tetragonal MgZnSe2 [P-4m2], lanthanum incorporated on the magnesium sublattice (LaMg), ordered alloy by r2SCAN+rVV10 -> distance from the La atom to its nearest neighbour, Se (charge +1) 2.83 Å, displacement of the La atom from the lattice site (charge +1) 0.04 Å